a dielectric-dependent hybrid+SOC predicts that the β-AlIn<sub>x</sub>Ga<sub>1−x</sub>O<sub>3</sub> (x = 0.25)/β-(Al<sub>x</sub>Ga<sub>1−x</sub>)<sub>2</sub>O<sub>3</sub> (x = 0.25) interface on β-Al<sub>0.75</sub>Ga<sub>1.25</sub>O<sub>3</sub>(−201) has a conduction band step from the first layer to the second layer of -0.259 eV, a computed energy gap of the first layer of 5.83 eV and a computed energy gap of the second layer of 5.61 eV.
HSE06+SOC gives GaAs/In0.5625Al0.4375P on In0.5625Al0.4375P(001) a conduction band step from the first layer to the second layer of 0.261 eV, a valence band step from the second layer to the first layer of 0.742 eV, a computed energy gap of the first layer of 1.18 eV and a computed energy gap of the second layer of 2.19 eV.
a dielectric-dependent hybrid+SOC gives the β-(In<sub>x</sub>Ga<sub>1−x</sub>)<sub>2</sub>O<sub>3</sub> (x = 0.125)/β-AlIn<sub>x</sub>Ga<sub>1−x</sub>O<sub>3</sub> (x = 0.25) interface on β-In<sub>0.25</sub>Ga<sub>1.75</sub>O<sub>3</sub>(010) a conduction band step from the first layer to the second layer of 0.814 eV, a computed energy gap of the first layer of 4.75 eV and a computed energy gap of the second layer of 5.58 eV.
HSE06+SOC gives the GaAs<sub>1−x</sub>Sb<sub>x</sub> (x = 0.125)/AlAs<sub>1−x</sub>Sb<sub>x</sub> (x = 0.125) interface on GaAs<sub>0.875</sub>Sb<sub>0.125</sub>(001) a conduction band step from the first layer to the second layer of 0.225 eV, a valence band step from the second layer to the first layer of 0.496 eV, a computed energy gap of the first layer of 0.993 eV and a computed energy gap of the second layer of 1.71 eV.
HSE06+SOC gives the Si<sub>1−x</sub>Ge<sub>x</sub> (x = 0.3125)/Si<sub>1−x</sub>Ge<sub>x</sub> (x = 0.28125) interface on Si(110) a conduction band step from the first layer to the second layer of -0.00534 eV, a valence band step from the second layer to the first layer of 0.0336 eV, a computed energy gap of the first layer of 0.848 eV and a computed energy gap of the second layer of 0.876 eV.
HSE06+SOC gives Zn0.375Cd0.625Se/Cd0.6875Mg0.3125S0.625Se0.375 on InP(001) a conduction band step from the first layer to the second layer of 0.194 eV, a valence band step from the second layer to the first layer of 0.494 eV, a computed energy gap of the first layer of 1.62 eV and a computed energy gap of the second layer of 2.31 eV.
HSE06+SOC predicts that the GaP/AlP interface on AlAs<sub>0.4375</sub>P<sub>0.5625</sub>(001) has a conduction band step from the first layer to the second layer of -0.435 eV, a valence band step from the second layer to the first layer of 0.629 eV, a computed energy gap of the first layer of 1.88 eV and a computed energy gap of the second layer of 2.08 eV. In the lab, the interface of AlP with GaP (zincblende) shows a valence band offset of 0.55 eV (GaP's edge is the higher).
HSE06+SOC predicts that the Al<sub>x</sub>Ga<sub>1−x</sub>N (x = 0.1875)/In<sub>0.0625</sub>Al<sub>0.25</sub>Ga<sub>0.6875</sub>N interface on Al<sub>0.1875</sub>Ga<sub>0.8125</sub>N(0001) has a conduction band step from the first layer to the second layer of -0.103 eV, a computed energy gap of the first layer of 3.60 eV and a computed energy gap of the second layer of 3.50 eV.
HSE06+SOC predicts that the Al<sub>x</sub>Ga<sub>1−x</sub>As (x = 0.5625)/GaAs interface on GaAs(001) has a conduction band step from the first layer to the second layer of -0.324 eV, a valence band step from the second layer to the first layer of -0.328 eV, a computed energy gap of the first layer of 1.96 eV and a computed energy gap of the second layer of 1.30 eV.
HSE06+SOC gives the InAs/In<sub>x</sub>Al<sub>1−x</sub>As (x = 0.8125) interface on In<sub>0.8125</sub>Al<sub>0.1875</sub>As(001) a conduction band step from the first layer to the second layer of 0.251 eV, a valence band step from the second layer to the first layer of 0.153 eV, a computed energy gap of the first layer of 0.313 eV and a computed energy gap of the second layer of 0.717 eV.
HSE06+SOC gives AlSb/GaP0.1875Sb0.8125 on GaP0.1875Sb0.8125(001) a conduction band step from the first layer to the second layer of -0.297 eV, a valence band step from the second layer to the first layer of -0.226 eV, a computed energy gap of the first layer of 1.25 eV and a computed energy gap of the second layer of 0.726 eV.
HSE06+SOC gives the InAs/In<sub>0.75</sub>Al<sub>0.25</sub>As<sub>0.6875</sub>P<sub>0.3125</sub> interface on In<sub>0.75</sub>Al<sub>0.25</sub>As(001) a conduction band step from the first layer to the second layer of 0.472 eV, a valence band step from the second layer to the first layer of 0.270 eV, a computed energy gap of the first layer of 0.316 eV and a computed energy gap of the second layer of 1.06 eV.
HSE06+SOC gives AlSb/InAs0.3125Sb0.6875 on In0.3125Ga0.6875Sb(001) (remark: a layer has next to no gap) a conduction band step from the first layer to the second layer of -1.08 eV, a valence band step from the second layer to the first layer of -0.387 eV and a computed energy gap of the first layer of 1.41 eV.
HSE06+SOC predicts that the In<sub>0.3125</sub>Al<sub>0.375</sub>Ga<sub>0.3125</sub>As/In<sub>0.125</sub>Ga<sub>0.875</sub>As<sub>0.25</sub>P<sub>0.75</sub> interface on In<sub>0.125</sub>Al<sub>0.875</sub>As(001) has a conduction band step from the first layer to the second layer of 0.166 eV, a valence band step from the second layer to the first layer of 0.0250 eV, a computed energy gap of the first layer of 1.41 eV and a computed energy gap of the second layer of 1.61 eV.
HSE06+SOC gives the In<sub>0.9375</sub>Ga<sub>0.0625</sub>As<sub>0.3125</sub>P<sub>0.6875</sub>/In<sub>0.6875</sub>Ga<sub>0.3125</sub>As<sub>0.5</sub>P<sub>0.5</sub> interface on InP(001) a conduction band step from the first layer to the second layer of -0.0152 eV, a valence band step from the second layer to the first layer of -0.0773 eV, a computed energy gap of the first layer of 1.04 eV and a computed energy gap of the second layer of 0.945 eV.
HSE06+SOC predicts that the Al<sub>x</sub>Ga<sub>1−x</sub>Sb (x = 0.4375)/Al<sub>0.6875</sub>Ga<sub>0.3125</sub>As<sub>0.25</sub>Sb<sub>0.75</sub> interface on GaSb(001) has a conduction band step from the first layer to the second layer of -0.0461 eV, a valence band step from the second layer to the first layer of 0.201 eV, a computed energy gap of the first layer of 1.12 eV and a computed energy gap of the second layer of 1.27 eV.
HSE06+SOC predicts that the Hg<sub>x</sub>Cd<sub>1−x</sub>Te (x = 0.5)/CdTe interface on CdTe(001) has a conduction band step from the first layer to the second layer of 0.591 eV, a valence band step from the second layer to the first layer of 0.250 eV, a computed energy gap of the first layer of 0.425 eV and a computed energy gap of the second layer of 1.27 eV.
a dielectric-dependent hybrid+SOC predicts that the KTaO<sub>3</sub>/PbZrO<sub>3</sub> interface on NdScO<sub>3</sub>(001) (remark: this method failed a lab check: barrier for electrons) has a conduction band step from the first layer to the second layer of 0.547 eV.
a dielectric-dependent hybrid+SOC predicts that the β-(Al<sub>x</sub>Ga<sub>1−x</sub>)<sub>2</sub>O<sub>3</sub> (x = 0.625)/β-(Al<sub>x</sub>Ga<sub>1−x</sub>)<sub>2</sub>O<sub>3</sub> (x = 0.25) interface on β-Al<sub>0.5</sub>Ga<sub>1.5</sub>O<sub>3</sub>(−201) has a conduction band step from the first layer to the second layer of -0.719 eV, a computed energy gap of the first layer of 6.51 eV and a computed energy gap of the second layer of 5.55 eV.
HSE06+SOC predicts that the CdS/In<sub>0.875</sub>Ga<sub>0.125</sub>As<sub>0.5625</sub>P<sub>0.4375</sub> interface on InP(110) (remark: this method failed a lab check: barrier for electrons) has a conduction band step from the first layer to the second layer of -0.0152 eV.
HSE06+SOC gives the InP/In<sub>x</sub>Ga<sub>1−x</sub>As (x = 0.5625) interface on InP(001) a conduction band step from the first layer to the second layer of -0.329 eV, a valence band step from the second layer to the first layer of -0.454 eV, a computed energy gap of the first layer of 1.38 eV and a computed energy gap of the second layer of 0.601 eV.
HSE06+SOC gives the Zn<sub>x</sub>Cd<sub>1−x</sub>Se (x = 0.0625)/Cd<sub>0.5</sub>Mg<sub>0.5</sub>Se<sub>0.625</sub>Te<sub>0.375</sub> interface on Zn<sub>0.125</sub>Cd<sub>0.875</sub>Se(001) a conduction band step from the first layer to the second layer of 0.696 eV, a valence band step from the second layer to the first layer of -0.203 eV, a computed energy gap of the first layer of 1.41 eV and a computed energy gap of the second layer of 1.90 eV.
HSE06+SOC gives the MgSe/MgS<sub>1−x</sub>Te<sub>x</sub> (x = 0.375) interface on MgSe(001) a conduction band step from the first layer to the second layer of 0.192 eV, a valence band step from the second layer to the first layer of -0.930 eV, a computed energy gap of the first layer of 3.52 eV and a computed energy gap of the second layer of 2.79 eV.
HSE06+SOC predicts that Si0.21875Ge0.78125/Ge0.96875Sn0.03125 on Ge(001) has a conduction band step from the first layer to the second layer of 0.00412 eV, a valence band step from the second layer to the first layer of -0.203 eV, a computed energy gap of the first layer of 0.813 eV and a computed energy gap of the second layer of 0.614 eV.